First-principles data

1. Mg2CdHgZnS5 [Cm]: DFT-HSE06 m_e* 0.22 m_e
2. orthorhombic ordered TaMo1.5W0.5 [Cmmm, No. 65]: EAM (force field) speed of sound (shear waves, polycrystal) 2.715 km/s, Θ_D (elastic) 355.9 K
3. orthorhombic Ta3W2Ti [Cmm2, No. 35]: DFT-r2SCAN cell volume per atom 17.1 Å3/atom
4. tetragonal Zn5SnSi [P4/mmm, No. 123]: SevenNet-0 (machine-learned potential) formation energy per atom 0.13 eV per atom